DFT results

formula	system	method	remark	result
OH-covered a-SiO2 with 4.1 OH sites per nm²	reaction O-H* + O-SnI3* → (O)2SnI2* + HI (later ligand exchange; following O-H* + SnI4 → O-SnI3* + HI; the grafted Sn is bonded to one O of the surface), cell area 1.45 nm²	r2SCAN+rVV10	one patch of a glass that a learned potential made	ZPE correction to the forward activation energy -0.16 eV; zero-point vibrational energy correction to the reaction energy with the products separated -0.16 eV
hydroxylated (0001) surface of wurtzite-type ZnO, bearing 5.6 bridging OH groups per square nanometre	reaction O-In(acac)2* + H2O → O-In(OH)(acac)* + Hacac (co-reactant's ligand exchange; following O-H* + In(acac)3 → O-In(acac)2* + Hacac; the grafted In is bonded to one O and one OH of the surface), 1.08 nm² supercell	r2SCAN+rVV10	the polar slab has an unscreened field	ΔZPE of the activation barrier (from an intermediate) -0.05 eV; change in the transition-state energy on including ZPE, versus separated reactants 0.09 eV; ZPE(adsorbed state before reaction) − ZPE(separated reactants) 0.15 eV; ΔE_ZPE of the overall reaction, from separated reactants to separated products 0.08 eV
clean Ge(111)-2×2 adatom surface	reaction SiH3CH3(g) → SiH3* + CH3* (dissociative adsorption; SiH3 goes to the Ge rest atom and CH3 to the Ge adatom) at an adatom and the nearest rest atom (bare Ge and bare Ge), 1.66 nm² supercell	r2SCAN+rVV10	-	ZPE(TS) − ZPE(adsorbed state) -0.03 eV; change in the transition-state energy on including ZPE, versus separated reactants -0.02 eV; ZPE(adsorbed state before reaction) − ZPE(separated reactants) 0.02 eV; zero-point vibrational energy (ZPVE) correction to the reaction energy of the product relative to the separated reactants 0.02 eV
monoclinic HfO2(001) bearing 7.6 bridging OH per nm² (hydroxylated)	reaction O-H* + TiCl4 → O-TiCl3* + HCl (first ligand exchange), cell area 1.06 nm²	r2SCAN+rVV10	-	ZPE contribution to Ea (from the adsorbed state) -0.03 eV; vibrational zero-point contribution to the saddle-point energy relative to the reactants at infinite separation 0.00 eV; change in zero-point energy upon adsorption, before any reaction 0.03 eV; zero-point contribution to the reaction energy, with reactants and products each at infinite separation -0.11 eV
bare cubic TaN(100), distorted	reaction Hf(NMe2)3* → Hf(NMe2)2* + NMe2* (further dissociation; following Hf(NMe2)4 → Hf(NMe2)3* + NMe2*; the grafted Hf is bonded to one N of the surface), 1.54 nm² supercell	r2SCAN+rVV10	its electronic state is in doubt; the ideal slab's distortion is peculiar to this cell	zero-point energy difference between transition state and initial state 0.00 eV; zero-point correction to ΔE_rxn 0.02 eV
OH-terminated anatase TiO2(001) with 4.7 terminal OH groups per nm²	reaction O-Ti(NEtMe)3* + H2O → O-Ti(NEtMe)2(OH)* + HNEtMe (co-reactant's ligand exchange; following O-H* + Ti(NEtMe)4 → O-Ti(NEtMe)3* + HNEtMe; the grafted Ti is bonded to one O of the surface), 1.28 nm² supercell	r2SCAN+rVV10	the saddle covers only a later part of the step; the starting surface has a lower form	ΔZPE of the activation barrier, relative to the path's initial state -0.08 eV; change in the transition-state energy on including ZPE, versus separated reactants 0.10 eV
β-phase Si3N4(0001) at coverages of 6.0 NH2 nm⁻² and 6.0 NH nm⁻²	reaction N-ZrCl(NH2)2* + NH3 → N-Zr(NH2)3* + HCl (co-reactant's ligand exchange; following N-H* + ZrCl4 → N-ZrCl3* + HCl and then N-ZrCl3* + NH3 → N-ZrCl2(NH2)* + HCl and then N-ZrCl2(NH2)* + NH3 → N-ZrCl(NH2)2* + HCl; the grafted Zr is bonded to one N and three NH2 of the surface), cell area 1.50 nm²	r2SCAN+rVV10	-	ZPE contribution to Ea (from the adsorbed state) 0.01 eV; vibrational zero-point contribution to the saddle-point energy relative to the reactants at infinite separation 0.08 eV; change in zero-point energy upon adsorption, before any reaction 0.07 eV; zero-point contribution to the reaction energy, with reactants and products each at infinite separation -0.11 eV
LaCl3 surface with (10-10) orientation	ligand transfer Cl* + Sn(acac)2 → acac* + SnCl(acac), which hands acac to a top La atom (originally bonded to 8 Cl), 1.96 nm² supercell	r2SCAN+rVV10	-	zero-point correction to the activation barrier (from an intermediate) 0.00 eV; difference in zero-point vibrational energy between the transition state and the separated reactants -0.01 eV; ZPE correction to E_ads before reaction -0.01 eV; zero-point contribution to the reaction energy with reactants and products both at infinite separation -0.01 eV
InN (11-20) surface, otherwise clean	reaction CH3* → CH2* + H* (decomposition of an adsorbed fragment; the group's H moves to a surface N atom that is three or more bonds from its site, and its C atom bonds to a surface In atom that is two bonds from its site) at two bonded surface atoms (In-CH3 and N-H), 1.40 nm² supercell	r2SCAN+rVV10	-	zero-point energy difference between transition state and initial state -0.19 eV; zero-point correction to ΔE_rxn 0.00 eV
hydroxylated rutile-phase SnO2(110) bearing 4.7 terminal and 4.7 bridging OH groups per nm²	reaction OH* + H2O2 → OOH* + H2O (surface group's replacement), 1.29 nm² supercell	r2SCAN+rVV10	sensitive to the slab's thickness	ZPE(TS) − ZPE(adsorbed state) -0.10 eV; change in the transition-state energy on including ZPE, versus separated reactants -0.02 eV; ZPE(adsorbed state before reaction) − ZPE(separated reactants) 0.08 eV; ΔE_ZPE of the overall reaction, from separated reactants to separated products -0.06 eV
otherwise hydrogen-terminated Si(110) surface	reaction NH3(g) → NH2* + H* (dissociative adsorption) at two top atoms that face each other across a trough (bare Si and bare Si), 1.25 nm² supercell	r2SCAN+rVV10	-	ZPE(TS) − ZPE(adsorbed state) -0.15 eV; change in the transition-state energy on including ZPE, versus separated reactants -0.04 eV; ZPE(adsorbed state before reaction) − ZPE(separated reactants) 0.11 eV; zero-point vibrational energy (ZPVE) correction to the reaction energy of the product relative to the separated reactants -0.02 eV
bare Nb(110)	reaction AlMe3 → AlMe2* + Me* (dissociative adsorption), 1.23 nm² cell	r2SCAN+rVV10	-	ZPE(TS) − ZPE(adsorbed state) -0.02 eV; change in the transition-state energy on including ZPE, versus separated reactants -0.16 eV; ZPE(adsorbed state before reaction) − ZPE(separated reactants) -0.13 eV; zero-point vibrational energy (ZPVE) correction to the reaction energy of the product relative to the separated reactants -0.09 eV
α-Al2O3(0001) hydroxylated to 15.3 bridging OH/nm²	reaction O-H* + Zr(MeCp)2Me(OMe) → O-Zr(MeCp)2(OMe)* + CH4 (first ligand exchange), cell area 1.37 nm²	r2SCAN+rVV10	crowded by its periodic images	ZPE contribution to Ea (from the adsorbed state) -0.11 eV; vibrational zero-point contribution to the saddle-point energy relative to the reactants at infinite separation -0.09 eV
3C-SiC(001)-2×1 with H on all other surface sites	reaction CH3* + H* → CH2* + H2(g) (elimination from an adsorbed fragment; the group's H leaves with the other site's H) at the two atoms of one dimer (Si-CH3 and Si-H), 1.52 nm² supercell	r2SCAN+rVV10	-	zero-point energy difference between transition state and initial state -0.26 eV
fivefold-coordinated site on GaF3(01-12)	ligand transfer F* + SiCl3(CH3) → Cl* + SiFCl2(CH3), which hands Cl to a top Ga atom (originally bonded to 5 F), 2.01 nm² supercell	r2SCAN+rVV10	-	ΔE_ZPE for the barrier measured from the adsorbed state 0.00 eV; difference in zero-point vibrational energy between the transition state and the separated reactants 0.02 eV; ZPE correction to E_ads before reaction 0.03 eV
(0001) surface of AlN with 3/4 of the first-layer aluminum atoms bonded to OH and 1/4 to H2O	etch step *Al + *OH + HCl(g) + H2O(g) → *Al-Cl + H2O(g) + H2O(g) (HCl turning OH into H2O, with H2O as the proton's relay), cell area 1.00 nm²	r2SCAN+rVV10	other bonds change too; the polar slab has an unscreened field; the saddle covers only a later part of the step; the surface is metastable, as it has a lower form	zero-point correction to the activation barrier (from the start of the path) 0.00 eV; transition-state ZPVE relative to that of the separated reactants 0.24 eV